Calculated properties

We ran GGA-PBEsol on UPdCu4 (space group F-43m) and found that its calculated gap between filled and empty levels is 0.147 eV.

When ScHf4Zn5 (space group P4/mmm) is calculated with GGA-PBEsol, the density of states within about 0.2 eV of the Fermi level is 0.525 states/eV per atom.

When the neutral rubidium vacancy (V_{Rb}) (7-fold site) in RbMnO2 (space group P-1) (supercell size: 24 atoms) is calculated with r²SCAN+rVV10 (remark: not the ground state), the net spin moment of the cell is 23 μB and the largest spin moment on one atom is 3.346 μB.

We ran DFT-LDA on the LaInOSe2 (100) surface (space group P4/nmm) (8.2 Å thick) and found that its electron affinity is 3.6 eV.

When oxygen-site nitrogen (N_{O}) (site 3 of 3) in Ruddlesden-Popper SrSm2Al2O7 (14.3% N doping) is calculated with GGA-PBEsol, the lattice constant a is 3.725 Å, the lattice constant c is 19.80 Å, the mean distance from the doped site to its 2 nearest neighbours is 1.891 Å and the change in volume per atom is 1.325 %.

When Sc5Fe (space group P-1) is calculated with PET-OMat-S (machine-learned potential), the shear modulus (Hill average) is 28.81 GPa, the Young's modulus (Hill average) is 73.77 GPa, the Poisson's ratio (Hill average) is 0.280, the longitudinal speed of sound in a polycrystal is 5.130 km/s, the transverse speed of sound in a polycrystal is 2.835 km/s and the elastic Debye temperature is 337.4 K.

We ran r²SCAN on silicon-site rhenium (Re_{Si}) (site 6 of 8) in 24R-carborundum (space group R3m) (4.17% Re doping) (remark: doubtful: the moment doesn't fit the electron count, so bands are partly filled on this k-mesh) and found that its net spin moment of the cell is 1.48 μB and its largest spin moment on one atom is 0.683 μB.

When AuAg2 (space group I4/mmm) is calculated with r²SCAN, the lattice constant a is 2.880 Å and the lattice constant c is 12.54 Å.

We ran HSE on an atomically thin sheet of SnGeSe2 (space group P21/m) (1L) and found that its calculated smallest direct gap is 1.846 eV.

When L12 TiPt3 is calculated with r²SCAN+D3(BJ) (remark: doubtful: the average over energy may be far from the value at the Fermi level itself, and can even change the other way), the density of states within about 0.4 eV of the Fermi level is 0.641 states/eV per atom.

We ran GGA-PBEsol on Ca3Cu2Mn2Sb4 (space group P-3m1) and found that its density of states within about 0.4 eV of the Fermi level is 0.330 states/eV per atom and its largest spin moment on one atom is 3.769 μB.

We ran DFT-LDA on tellurium-site platinum (Pt_{Te}) (6-fold site) in Te4O9 (space group R-3) (1/8 substitution) and found that its net spin moment of the cell is 1.965 μB and its largest spin moment on one atom is 0.536 μB.